| compound | case | method | remark | core-level Ga 2p3/2 binding energy (from the vacuum level of the adsorbate-free surface, calibrated to one measured line) [eV] |
|---|---|---|---|---|
| NH2/H-terminated GaN(10-10) (one NH2 on each top-layer Ga, one H on each top-layer N) | surface Ga atom (bonded to 3 N, and to O of the adsorbate; 1.8 Å below the adsorbate-free surface's top heavy atom) beside reacted atomic O (turned into H2NO (with NH2 from the slab, on Ga)), surface concentration Γ = 1.01 nm⁻² | r²SCAN ΔSCF on r²SCAN+rVV10 geometries | its lab check passed, but had no case like this; its calibration, in a metal, may not carry over; other products may be lower | 1121.21 |